When cubic rocksalt (B1) GaN with magnesium and tantalum substituting 33.3% and 16.7% of the cations, respectively (stress-free, one quasi-random Ga24Mg16Ta8N48 cell) is calculated with r²SCAN+rVV10 (remark: this method missed its lab check), the E − Ewz is 204.6 meV per formula unit.

When gaseous GaH2Br⁻ (doublet, anion of: bromodihydridogallium) is calculated with ωB97X-D3(BJ), the charge on the Ga atom from Hirshfeld population analysis (HPA) is -0.13 e, the net charge on each H atom from Hirshfeld population analysis is -0.21 e, the charge on the Br atom from Hirshfeld population analysis (HPA) is -0.46 e, the spin population (Hirshfeld) of the gallium atom is 0.78, the Hirshfeld atomic spin population of each H is 0.07 and the spin population (Hirshfeld) of the bromine atom is 0.08.

When the reaction Rh(acac)3(g) + 3 AlH3(N(CH3)3)(g) → Rh(s) + 3 AlH2(acac)(g) + 3 N(CH3)3(g) + 3/2 H2(g) (acac: acetylacetonate) is calculated with rev-vdW-DF2 (remark: this method missed its lab check, putting depositions too far uphill), the ZPE-uncorrected reaction energy (electronic energies only) is -3.96 eV, the ΔG_rxn (200 °C, each gas at 1 bar) is -6.75 eV, the ΔG_rxn (300 °C, each gas at 1 bar) is -7.27 eV and the ΔG_rxn (400 °C, each gas at 1 bar) is -7.80 eV.

When the aqueous cleavage of the Si-O bond of Si(OH)2(O⁻)-OSiH3 (a cluster model of SiO2 in an alkali) by HF (3 further explicit waters, etchant at 1 mol/L, associative path) is calculated with DLPNO-CCSD(T)/CBS//B3LYP-D4 plus ωB97M-V/SMD solvation (remark: this method missed its lab check), the ΔG of the reactant complex vs. separated reactants (25 °C) is -42.9 kJ mol⁻¹, the Gibbs energy of activation Δ‡G for TS1 measured from the isolated reactants (formation of the Si-F bond, 25 °C) is -23.2 kJ mol⁻¹, the ΔGIM relative to the sum of the isolated reactants (adduct intermediate, T = 25 °C) is -36.8 kJ mol⁻¹, the ΔG‡(TS2) with respect to the separated reactants for Si–O bond scission at 25 °C is -0.4 kJ mol⁻¹ and the G_rel of the product complex (25 °C, reference: infinitely separated reactants) is -34.6 kJ mol⁻¹.

We ran LAK + a wind-force scattering model on the jump of one host Al atom into a neighboring Al vacancy in Al3Ti [I4/mmm] (2.71 Å jump with fractional vector -0.5, -0.5, 0, from the 4d Al site to an equivalent one, D022 structure) (remark: the same calculation in r2SCAN missed its lab check; the scattering model may not suit this case; its sign is often wrong in transition metals) and found that its wind effective charge–resistivity product K for current along the hop direction (negative if the atom is pushed with the electrons) is -129 uOhm cm.

We ran r²SCAN+rVV10 on the reaction GaH(g) → GaH* (adsorption of a growth species) on clean GaN(11-20) (1.14 nm² cell) (remark: charges from the smooth valence density) and found that its Bader charge of the adsorbed Ga atom is 0.67 e and its Bader charge of the adsorbed H atom is -0.43 e.

We ran rev-vdW-DF2 on adsorbed SiBr2 on Si-terminated C54-TiSi2(111) (remark: some starts fell apart, so it may be short-lived) and found that its change in zero-point vibrational energy (ZPVE) upon adsorption is 0.03 eV, its net Bader charge of the adsorbate is -0.31 e, its ΔΦ_ads at an area of 1.36 nm² per adsorbate is 0.21 eV and its maximum harmonic vibrational wavenumber of the adsorbate is 406 1/cm.

We ran rev-vdW-DF2 on Al* on Al/Ru-terminated RuAl(110) (1.01 nm² cell) and found that its WF at 7.9 per nm² is 4.12 eV, its average QTAIM (Bader) charge per adsorbate at 7.9 nm⁻² is 0.88 e, its WF at 8.9 per nm² is 4.28 eV, its average QTAIM (Bader) charge per adsorbate at 8.9 nm⁻² is 0.81 e, its WF at 9.9 per nm² is 4.38 eV and its average QTAIM (Bader) charge per adsorbate at 9.9 nm⁻² is 0.73 e.